Simulation summary

Within rVV10, Te3As4 [R-3m] (remark: doubtful) is found to have a density of electronic states g(E) within roughly 0.4 eV on either side of the Fermi level of 0.199 states/eV per atom.
Within DFT (r2SCAN), Cs1 Se2 Tl1 [I4/mcm] is found to have a C33 of 65.10 GPa, a C44 of 8.67 GPa, a Poisson's ratio (Voigt–Reuss–Hill average) of 0.269, a v_L (polycrystal) of 2.380 km s⁻¹, a polycrystalline shear wave velocity of 1.339 km s⁻¹ and a θ_D from elastic constants of 135.7 K.
Within DFT (PBEsol), Al2 Y1 Zn2 [Fmmm] is found to have a unit-cell parameter a of 5.716 Å, a b-axis lattice constant of 5.722 Å, a c lattice constant of 10.90 Å, a crystal density of 5.096 g/cc, an average nearest-neighbor distance of 2.579 Å and a mean interatomic distance between yttrium and its 16 nearest neighbouring atoms of 3.243 Å.
Within DFT (LDA), a (100) slab of ordered Cd₀.₆Zn₀.₄S₀.₄Te₀.₆ [Imm2] (4.3 Å film) is found to have an electron affinity (EA) of 4.1 eV.